First-principles data

| Compound | Space group | Theory | Result |
|---|---|---|---|
| C8H24AsGaSi2 | P-1 | r²SCAN+rVV10 | C–H nearest-neighbor distance 1.09 angstrom; Si–C nearest-neighbor distance 1.87 angstrom; Ga–C nearest-neighbor distance 1.97 angstrom; Si–As nearest-neighbor distance 2.35 angstrom |
| Y6Sn2TeSe3 | C2/m | r²SCAN+rVV10 | Y–Se nearest-neighbor distance 2.90 angstrom; Y–Sn nearest-neighbor distance 2.97 angstrom; Y–Te nearest-neighbor distance 3.08 angstrom |
| BiGa2Al(BO3)4 | C2 | r2SCAN meta-GGA | B–O nearest-neighbor distance 1.36 angstrom; Al–O nearest-neighbor distance 1.88 angstrom; Ga–O nearest-neighbor distance 1.92 angstrom; Bi–O nearest-neighbor distance 2.37 angstrom |
| K6NiSi2O8 | P-1 | r²SCAN+U | Si–O nearest-neighbor distance 1.62 angstrom; Ni–O nearest-neighbor distance 1.90 angstrom; K–O nearest-neighbor distance 2.60 angstrom |
| LaY2Pd9 | R-3m | r2SCAN meta-GGA | shortest Pd–Pd distance 2.65 angstrom; Y–Pd nearest-neighbor distance 3.04 angstrom; La–Pd nearest-neighbor distance 3.10 angstrom |
| CaScNi2Al4 | Amm2 | r2SCAN meta-GGA | Ni–Al nearest-neighbor distance 2.42 angstrom; Sc–Ni nearest-neighbor distance 2.67 angstrom; Ca–Ni nearest-neighbor distance 2.71 angstrom |
| CuNbO3 | R-3c | r2SCAN meta-GGA | Cu–O nearest-neighbor distance 1.97 angstrom; Nb–O nearest-neighbor distance 2.01 angstrom |
| C16H12F3N3O3S | P-1 | r²SCAN+rVV10 | H–N nearest-neighbor distance 1.02 angstrom; C–H nearest-neighbor distance 1.08 angstrom; C–N nearest-neighbor distance 1.33 angstrom; C–F nearest-neighbor distance 1.34 angstrom; O–S nearest-neighbor distance 1.45 angstrom |
| Pt5Zn2Si | Pbam | r2SCAN meta-GGA | Pt–Si nearest-neighbor distance 2.45 angstrom; Pt–Zn nearest-neighbor distance 2.62 angstrom |
| FeIrS4 | P21/c | r2SCAN meta-GGA | Fe–S nearest-neighbor distance 2.22 angstrom; Ir–S nearest-neighbor distance 2.34 angstrom |
| cubic SnP2O7 | Pa-3 | r2SCAN meta-GGA | P–O nearest-neighbor distance 1.50 angstrom; Sn–O nearest-neighbor distance 2.01 angstrom |
| BaAlBrCl4 | C2/m | r²SCAN+rVV10 | Al–Cl nearest-neighbor distance 2.12 angstrom; Ba–Br nearest-neighbor distance 3.09 angstrom |
| Tl2Pb2InBr7 | Imm2 | r²SCAN+rVV10 | Pb–Br nearest-neighbor distance 2.83 angstrom; Tl–Br nearest-neighbor distance 3.23 angstrom; In–Br nearest-neighbor distance 3.37 angstrom |
| Rb2NpSi3O9 | P63/m | r2SCAN meta-GGA | Si–O nearest-neighbor distance 1.60 angstrom; Np–O nearest-neighbor distance 2.24 angstrom; Rb–O nearest-neighbor distance 2.96 angstrom |
| Ca3Pd2P3 | Cmcm | r2SCAN meta-GGA | shortest P–P distance 2.21 angstrom; Pd–P nearest-neighbor distance 2.39 angstrom; Ca–P nearest-neighbor distance 2.93 angstrom |
| MnIn2AlSe6 | C2/c | r²SCAN+rVV10 | Al–Se nearest-neighbor distance 2.52 angstrom; Mn–Se nearest-neighbor distance 2.52 angstrom; In–Se nearest-neighbor distance 2.56 angstrom |
| MgTi2Pt9 | P4/mmm | r2SCAN meta-GGA | Ti–Pt nearest-neighbor distance 2.69 angstrom; shortest Pt–Pt distance 2.75 angstrom; Mg–Pt nearest-neighbor distance 2.77 angstrom |
| Zr6Fe2Ir | Immm | r2SCAN meta-GGA | shortest Fe–Fe distance 2.10 angstrom; Zr–Fe nearest-neighbor distance 2.56 angstrom; Zr–Ir nearest-neighbor distance 2.77 angstrom |
| KCu2CrCl8 | P-1 | r²SCAN+U+rVV10 | Cu–Cl nearest-neighbor distance 2.29 angstrom; Cr–Cl nearest-neighbor distance 2.34 angstrom; K–Cl nearest-neighbor distance 3.22 angstrom |
| ScMg3Ir8 | P3m1 | r2SCAN meta-GGA | shortest Ir–Ir distance 2.51 angstrom; Sc–Ir nearest-neighbor distance 2.97 angstrom; Mg–Ir nearest-neighbor distance 2.98 angstrom |
| La3Mg | Pm-3m | r2SCAN meta-GGA | shortest La–La distance 3.63 angstrom; La–Mg nearest-neighbor distance 3.63 angstrom |
| Ti4CrMn5 | P4/mmm | r2SCAN meta-GGA | Ti–Mn nearest-neighbor distance 2.59 angstrom; Cr–Mn nearest-neighbor distance 2.60 angstrom |
| C14H14Cl2Sn | C2/c | r²SCAN+rVV10 | C–H nearest-neighbor distance 1.08 angstrom; shortest C–C distance 1.39 angstrom; Sn–C nearest-neighbor distance 2.17 angstrom; Sn–Cl nearest-neighbor distance 2.40 angstrom |
| KPtS2O9 | P-1 | r2SCAN meta-GGA | shortest O–O distance 1.25 angstrom; S–O nearest-neighbor distance 1.44 angstrom; Pt–O nearest-neighbor distance 2.00 angstrom; K–O nearest-neighbor distance 2.81 angstrom |